{"formula": "quartz (SiO2)", "sg": "P3221, trigonal", "case": "point defect v_O, total magnetic moment 1 μB for q = +1 and 0 μB for q = 0, metastable configuration at q = +1", "xc": "HSE06 hybrid DFT", "remark": "one charge is never the lowest (negative U); such values missed their lab check", "PL FWHM (0 K, electron capture, initial charge +1) [eV]": 0.83}
{"formula": "GaN", "case": "v_Ga–B_Ga pair, total magnetic moment 1 μB for q = +2 and 0 μB for q = +1, metastable configuration at q = +1", "xc": "DD-r2SCAN", "remark": "the same atoms are lower as another defect; the spin is unsure; may be a broken-symmetry spin state; such values missed their lab check", "PL FWHM (0 K, electron capture, initial charge +2) [eV]": 0.40}
{"formula": "β-Si3N4", "case": "point defect Nb_Si, total magnetic moment 0 μB for q = -3 and 1 μB for q = -4, metastable configuration at q = -3", "xc": "HSE06 hybrid DFT", "remark": "one charge is never the lowest (negative U); an unsure charge correction; such values missed their lab check", "PL band width W(0 K) for hole capture by the -4 state [eV]": 0.53}
{"formula": "4H-SiC", "case": "point defect Pt_Si, hexagonal Si site, spin moment 1 μB in charge state +1 and 2 μB in charge state 0", "xc": "HSE06 hybrid DFT", "remark": "the spin is unsure; such values missed their lab check", "PL FWHM (0 K, electron capture, initial charge +1) [eV]": 0.34, "PL band width W(0 K) for hole capture by the 0 state [eV]": 0.33}